First-principles data

Calculations on ordered PbS0.75Te0.25 (space group Cm, #8) (P1-ordered, unlike-pair fraction 46%) with GGA-PBE yield an energy difference ΔE with respect to the C2/m ordered configuration of 10.58 meV atom⁻¹.
Calculations on HfNbN2 (space group C2, #5) with rSCAN (remark: doubtful: it includes the strain energy of another functional's geometry) yield an energy difference ΔE with respect to the C2/m ordered configuration of 30.66 meV atom⁻¹.
Calculations on PtSSe (space group P-1, #2) (P-1-ordered, unlike-pair fraction 54%) with LDA (VWN) (remark: doubtful: it includes the strain energy of another functional's geometry) yield an energy difference ΔE with respect to the C2/m ordered configuration of -0.062 meV atom⁻¹.
With PBE+D3(BJ), we obtain for Na2ZnSnO4 (space group P-1) (remark: doubtful: it includes the strain energy of another functional's geometry) an energy difference ΔE with respect to the C2/m ordered configuration of -2.691 meV atom⁻¹.
Calculations on SnIn (space group P4/mmm, #123) with MACE-MPA-0 (machine-learned potential) yield an energy difference ΔE with respect to the C2/m ordered configuration of -1.352 meV atom⁻¹.
Calculations on ordered Mg0.5Zn0.5O (space group Cm, #8) with WC (remark: doubtful: it includes the strain energy of another functional's geometry) yield an energy difference ΔE with respect to the C2/m ordered configuration of -0.939 meV atom⁻¹.
With r²SCAN, we obtain for Ti2CrN3 (space group C2/c) (remark: doubtful: it includes the strain energy of another functional's geometry) an energy difference ΔE with respect to the C2/m ordered configuration of -7.331 meV atom⁻¹.
With LDA, we obtain for YScN2 (space group P-1) (remark: doubtful: it includes the strain energy of another functional's geometry) an energy difference ΔE with respect to the C2/m ordered configuration of 4.054 meV atom⁻¹.
With GGA-PBE, we obtain for AlTaO4 (space group P-1, #2) (P-1-ordered, unlike-pair fraction 71%) an energy difference ΔE with respect to the C2/m ordered configuration of 9.143 meV atom⁻¹.
With GGA-PBE, we obtain for Pb3Se2Te (space group C2/m, #12) (chemically ordered, Immm) an energy difference ΔE with respect to the C2/m ordered configuration of 4.748 meV atom⁻¹.
With GGA-PBE, we obtain for ordered SrHf0.5Zr0.5O3 (space group Pmma, #51) (remark: doubtful: it includes the strain energy of another functional's geometry) an energy difference ΔE with respect to the C2/m ordered configuration of 0.734 meV atom⁻¹.
With LDA, we obtain for ordered Na0.5Li0.5YS2 (space group P-1, #2) (chemically ordered, P-1) (remark: doubtful: it includes the strain energy of another functional's geometry) an energy difference ΔE with respect to the C2/m ordered configuration of 19.13 meV atom⁻¹.